First-principles data

MgBC in P-6m2 was studied in r²SCAN, where its formation energy equals -0.01 eV atom⁻¹.